At the HSE06 ΔSCF on r2SCAN+rVV10 geometries level, a surface Hf atom (bonded to 4 F and 4 O; 2.2 Å below the adsorbate-free surface's top heavy atom; one of 2 alike) beside reacted HfI4 (split into HfI3 (on F) and I (on Hf)) on monoclinic HfO2(-111) fluorinated to 18.3 F atoms/nm² (θ = 0.76 nm⁻²) (remark: its lab check passed, but had no case like this; the surface is metastable, as it has a lower form; other products may be lower; less sure, as electrons probably drifted into a level that the hole pulls down; less sure for a transition metal in a compound) shows a Hf 4f7/2 BE shift from the substrate signal of 0.96 eV.